Cs2BaPu2O7 (I4/mmm) by DFT (r2SCAN) → E(VB) − E(VB−1) in the spin channel of the valence-band maximum 0.00 eV